Calculated properties

Ni2CoSb (space group P4/mmm, #123)
functional: r²SCAN+rVV10
density of states within about 0.4 eV of the Fermi level: 0.820 states/eV per atom

Cu6Ag (space group I4/mmm, #139), point defect Li_Ag, 1 out of 5
functional: SevenNet-0 (machine-learned potential)
substitution energy: -0.96 eV